According to one-shot HSE06 on r²SCAN+rVV10 orbitals and geometries, a free-standing ZrO2 slab (parent phase: polar orthorhombic Pca21, orientation: (100), cation layers: 6) (polar axis c, 1×2 cell, bare, doped with 1 Al for Zr and 1 interstitial H per 51 Å² cell, dopants in the outermost cation layer) (remark: not checked against measurements; the doped film is only metastable) has an Al dopant formation energy with α-Al2O3 and H2O as sources and monoclinic ZrO2 as sink of -1.047 eV per Al. According to HSE06 on r²SCAN geometries, an In atom (neighbours O at 2.11, 2.14, 2.25, 2.34, 2.38 and 2.41 Å; nearest metal Ga at 3.17 Å; 5.49 Å from the defect) at an O vacancy (charge +1; the missing O was bonded to 3 In and 1 Zn; nearest metals In at 2.2 Å, In at 2.2 Å, Zn at 2.7 Å, In at 2.8 Å and Zn at 3.7 Å) in amorphous In-Ga-Zn oxide (In:Ga:Zn = 10:1:1) (remark: a learned potential made the glass; this form is never the stable one in HSE06) has a l = 0 component of the spin population in the atom's PAW augmentation sphere of 0.003 electrons, a p-electron spin moment of the atom within its PAW sphere of 0.000 electrons and a nd↑ − nd↓ in the atom's PAW sphere of 0.000 electrons. At the rev-vdW-DF2 level, XeF2(ads) on clean Ti(0001) (coverage 0.84 per nm², reacted: split into Xe (unbound) and 2 × F (on Ti), 2 Xe-F bonds opened) (remark: the program warned about an electronic state) shows a shortest F_ads–Ti_surf bond distance of 2.08 Å. At the r²SCAN level, Y-substituted wurtzite Al0.75Sc0.25N (16.7% cation-site substitution) ((0001) film, +2% epitaxial strain, one Al28Sc12Y8N48 SQS supercell, single-domain state) (remark: not checked against measurements) shows a stiffness coefficient C11 of 250 GPa, a stiffness coefficient C12 of 129 GPa, a stiffness coefficient C13 of 121 GPa, a stiffness coefficient C33 of 169 GPa and a stiffness coefficient C44 of 103 GPa. According to r²SCAN, C11b MoSi2 (103)[010] symmetric tilt grain boundary containing interstitial O (energetically preferred site, 0.99 nm² of boundary area per solute atom) has a minimum O-Si distance from the solute of 1.67 Å, a minimum O-Mo distance from the solute of 2.06 Å, a Bader charge on the O solute atom of -1.75 e and an atomic volume of the O solute (Voronoi) of 9.2 Å³. According to rev-vdW-DF2, the reaction NbHCp2* → NbH(Cp)* + (Cp)* on Si-terminated NbSi2(10-12) (remark: this method puts whole depositions too far uphill) has a ΔE_rxn (species adsorbed separately) of -1.08 eV. At the DLPNO-CCSD(T)/CBS//B3LYP-D4 plus ωB97M-V/SMD solvation level, the reaction between Si(OH)2(CH3)(OSiH3) and H2SO4 in aqueous solution giving Si(OH)2(CH3)(OS(O)2(OH)) and SiH3(OH) (non-ionized species at 1 mol·L⁻¹ in pure water, solvent not modeled explicitly) (remark: checked against only a few measurements) shows a ΔG_rxn at 25 °C of 10.5 kJ mol⁻¹. According to r²SCAN+rVV10, the etch step (*O)3TiF + HCl(g) → (*O)2TiClF···*OH (HCl adding across the Ti-O back bond; Ti in place of the reacting Si atom) on α-cristobalite SiO2(101) surface with 4.9 single silanols/nm² (periodic slab with a lateral area of 1.63 nm²) (remark: charges from the smooth valence density) has a Bader charge of the reacting O atom at the transition state of -1.42 e, a Bader charge of the reacting Ti atom at the transition state of 2.33 e, a Bader charge of the reacting Cl atom at the transition state of -0.58 e and a Bader charge of the reacting H atom at the transition state of 0.52 e. At the r²SCAN-D4//ωB97X-D3(BJ) level, dissociative electron ionisation of an isolated Ni(CO)3(PH3) molecule into Ni(CO)2(PH3)⁺, neutral CO and 2 outgoing electrons (remark: not checked against measurements; the double hybrid and the other functionals disagree) shows a thermodynamic threshold (T = 0 K) of 9.29 eV. According to r²SCAN+rVV10, N2 on S's site in free-standing monolayer 2H-MoS2 (remark: the same atoms are lower as another defect; such values missed their lab check) has a charge-state transition level (+/0) referenced to the VBM of 0.11 eV, a charge-state transition level (+/0) under the CBM of 1.66 eV, an ε(+1/0) vs. vacuum of -6.05 eV, a charge-state transition level (0/−) referenced to the VBM of 1.84 eV, a charge-state transition level (0/−) under the CBM of -0.07 eV and an ε(0/-1) vs. vacuum of -4.32 eV. At the r²SCAN+rVV10 with HSE06 band edges level, In replacing As in alpha-As2Te3 (No. 12) (4i Wyckoff site, 6 Te neighbours, mean distance 2.87 Å, chemical potentials set to the elemental phases) (remark: not checked against measurements) shows a formation energy (EF = Eg/2) of -0.83 eV and a favored charge state for the Fermi level at the gap center of 0.00 e. According to HSE06 on r²SCAN geometries, a Ga atom (neighbours O at 1.81, 1.84 and 1.85 Å; H at 1.58 Å; nearest metal In at 3.01 Å; 1.58 Å from the defect) at an O vacancy holding two H (charge +2; as one H on metal and a hydroxyl; the missing O was bonded to 1 In and 2 Ga; nearest metals Ga at 1.7 Å, Ga at 2.2 Å, In at 2.4 Å, In at 3.2 Å and Ga at 3.4 Å) in amorphous indium-gallium oxide (3:1 In:Ga) (remark: such values missed their lab check; a learned potential made the glass; includes a lasting rearrangement of the glass) has a quadrupole interaction constant C_Q of the ⁷¹Ga nucleus of -12.0 MHz and a quadrupolar asymmetry of 0.81. At the r²SCAN level, Ag on W's site in WC (P-6m2) (remark: not checked against measurements) shows a heat of solution of silver (references: bulk Ag and bulk W) of 5.84 eV. At the r²SCAN level, N at the Σ11 (113)[1-10] symmetric tilt grain boundary in bcc Mo (one solute atom per 0.99 nm²) (remark: only its sign was checked against measurements) shows a Rice-Wang change in work of separation per solute atom, solute left in its as-cleaved position (negative if embrittling) of 0.33 eV and a change in the Griffith work of interfacial separation due to the solute (solute left at the site where cleavage finds it) of 0.05 J/m^2. According to r²SCAN, an In atom (bonded to 6 O; 3.86 Å from the defect) at an O vacancy holding one H (charge +1; as H on metal; the missing O was bonded to 1 In, 1 Ga and 2 Zn; nearest metals Zn at 1.8 Å, Zn at 2.1 Å, In at 2.5 Å, Ga at 2.9 Å and Zn at 3.4 Å) in amorphous In-Ga-Zn-O (In:Ga:Zn = 4:2:3) (remark: such values missed their lab check, which had only other elements; a learned potential made the glass) has a quadrupole coupling constant C_Q of ¹¹⁵In of -189 MHz and a quadrupolar asymmetry of 0.49. According to GGA-PBEsol, a free-standing 0.73 nm diameter [100] nanowire of Co (Fm-3m) (14 atoms per repeat, 300 K, current along the wire) (remark: not checked against measurements) has a Sharvin conductance of 5.59 G₀, a Sharvin conductance per unit cross section GSh/A of 1.03 ×10¹⁵ S/m², a bulk-normalized ballistic conductance per area of 0.593, a (σ/τ)/(σ/τ)_bulk at equal constant τ of 0.765 and a percentage of ballistic conductance carried by majority-spin electrons of 53 %. At the RPBE//r²SCAN+rVV10 level, a neutral Mg atom on Ga's site in H-passivated GaN(000-1) (H on 3 of every 4 surface atoms, 1.05 nm² slab cell) (remark: r2SCAN+rVV10 missed its lab check; may include the trapping of the dopant's carrier; the polar slab has an unscreened field) shows a total-energy difference E_2nd layer − E_6th layer of -0.27 eV and a ΔE(6→4), negative when favorable of -0.03 eV. According to r²SCAN, an O atom (neighbours Zn at 1.88 Å (which has 4 O), Zn at 1.99 Å (5 O), In at 2.09 Å (6 O), In at 2.21 Å (6 O); 2.34 Å from the defect) at interstitial H (charge 0; as H on metal; nearest metals Zn at 1.8 Å, Ga at 2.0 Å, Zn at 2.7 Å, In at 3.1 Å and Ga at 3.1 Å) in amorphous InGaZnO4 (cooled at 270 K/ps) (remark: a learned potential made the glass; the structure isn't a minimum in HSE06; this form is never the stable one in HSE06) has a l = 0 component of the spin population in the atom's PAW augmentation sphere of 0.004 electrons and a p-electron spin moment of the atom within its PAW sphere of 0.092 electrons. At the r²SCAN level, a Ge dangling bond (backed by two O and one Ge) with added H near the interface of GeO2 on Ge(001) (model 2) (1.2 Å from interface 1 on the amorphous GeO2 side) (remark: one site in one model; this method missed its lab check) shows a Ge–H separation at charge state 0 of 1.525 Å, a harmonic wavenumber of the Ge-H stretching vibration for charge state 0 of 2135 cm^-1, a fundamental Ge-H stretch frequency (anharmonic), charge state 0 of 2068 cm^-1, a harmonic ν̃(Ge–D) for defect charge 0 of 1521 cm^-1 and an anharmonic Ge-D stretching frequency, charge state 0 of 1487 cm^-1. At the HSE level, Mo at an interstitial site in ordered Ga0.125Al0.875N (No. 8) (atomically ordered alloy) (remark: a lower state may be missing; the guest may have taken a host atom's site; a further charge may be stable; this method missed its lab check) shows a highest thermodynamically stable charge state of 5 e. According to RPBE ΔSCF on r²SCAN+rVV10 geometries, a surface Ta atom (bonded to 10 Ta, and to O of the adsorbate; level with the adsorbate-free surface's top heavy atom; one of 3 alike) beside the adsorbed product of the step Ru(dmbd)(CO)3 → Ru(dmbd)(CO)2* + CO* (dmbd = 2,3-dimethylbutadiene) on Ta(110) (clean surface) (surface coverage 0.81 nm⁻²) (remark: its lab check passed, but had no case like this; the product may have lower forms) has a BE(Ta 4f7/2) relative to the Fermi edge with single-line experimental calibration of 22.14 eV and a Ta 4f7/2 relative binding energy (substrate line set to zero) of 0.57 eV. According to HISS, a normal As–As bond in the vicinity of the In0.5Ga0.5As(001)/Al2O3 interface (In0.5Ga0.5As with As termination) (1.2 Å into the In0.5Ga0.5As from interface 2, the lower As-terminated (001) face of In0.5Ga0.5As against Al2O3, total charge +1, reaction: among the atoms of As-H-As, a step that breaks As-As and As-H and forms As-As and O-H) (remark: one path at one site in one model; not checked against measurements) has an energy change of the reaction (products minus reactants) of 1.20 eV. According to r²SCAN+rVV10//rev-vdW-DF2, atomic F adsorbed on Al-terminated θ-CuAl2(001) (remark: the same calculation in rev-vdW-DF2 missed its lab check) has an adsorption energy ΔE_ads (exothermic negative) of -5.46 eV and a formation energy referenced to gas-phase HF and H2 of -1.78 eV. According to ωB97M-V/C-PCM//B3LYP-D4, the aqueous-phase scission of the Si-C linkage by HF2⁻ in the SiF3-CH3 cluster representing an organosilicate low-κ dielectric (3 additional explicit H₂O, etchant at 1 mol L⁻¹, associative reaction path) (remark: this method missed its lab check; the change with temperature is unreliable) has a log10(k_Eyring/s⁻¹) per bond at 80 °C with 1 mol/L etchant of -5.5.